Simulation summary

Formula & Space group & System & Method & Remark & Result \\
\hline
PtSe3TeZr & P3m1, trigonal & neutral selenium-on-platinum antisite (Se_Pt), vs. pure elements, 24 atoms/cell & rev-vdW-DF2 & - & defect formation energy 1.49 eV \\
HfZrTaVTe8 & P2/m & - & LAK & doubtful: it includes the strain energy of another functional's geometry & heat of formation -0.52 eV per atom \\
ordered W0.5Mo0.5SeTe & P3m1, trigonal & neutral tungsten monovacancy (V_W), vs. pure elements, 24 atoms/cell & rev-vdW-DF2 & - & defect formation energy 2.97 eV \\
ordered Ta0.875Nb0.125 & Im-3m, cubic & titanium replacing tantalum (Ti_Ta) (next to 8 Ta), 1 out of 28 & PBE & - & DOS within ~0.4 eV of E_F 1.353 states/eV per atom \\